## L10 GaMn (P4/mmm)
GGA-PBE results
total magnetic moment per atom: 1.2 Bohr magnetons per atom

## strontium iridium tin oxide Sr2IrSnO6 (P4/mmm)
r²SCAN results
total magnetic moment per atom: 0.1 Bohr magnetons per atom